1. Bi2O2ClBr, two-dimensional (2D) nanosheet, -2% biaxial strain in its plane: GLLB-SC calculated energy band gap 4.69 eV
2. monoclinic MgCdMo2O8 (space group P2, No. 3), on the lattice of MgZnMo2O8: r²SCAN calculated energy band gap 2.74 eV
3. hexagonal P2O5 (space group P63/mmc, No. 194): HSE06+D3 calculated energy band gap 3.12 eV [expt.: P2O5 (amorphous): optical gap = 8.6 eV (UV absorption edge)]
4. triclinic V2MoO8 (space group P1, No. 1), P1 order: HSE (remark: doubtful: a label or description may not fit the structure that was computed) calculated energy band gap 2.40 eV
5. orthorhombic Ge3Se2S (space group Amm2, No. 38): LDA calculated energy band gap 0.00 eV
6. triclinic NaCuI6 (space group P-1, No. 2), on the lattice of NaAuI6: PBEsol+DMFT calculated energy band gap 0.52 eV
7. tetragonal Co4Pt5Cu (space group P4/mmm, No. 123), +3% biaxial strain in the (001) plane, other dimensions held: PBEsol+DMFT calculated energy band gap 0.00 eV
8. HfMgTi2Bi2 (space group I4mm): PBEsol+DMFT calculated energy band gap 0.00 eV
9. Sr2SnH8 (space group C2/m), +2% biaxial strain in the (001) plane: GGA-PBEsol calculated energy band gap 1.97 eV
10. orthorhombic SnO (space group Pnma, No. 62), on the lattice of PbO: r2SCAN+rVV10 calculated energy band gap 1.51 eV [expt.: unstrained SnO (P4/nmm): band gap = 0.7 eV (indirect, approximate)]
11. C6H4ClN3 (space group P-1): EV93 calculated energy band gap 2.83 eV
12. hexagonal SnTe2 (space group P-6m2, No. 187): rev-vdW-DF2+SOC calculated energy band gap 0.00 eV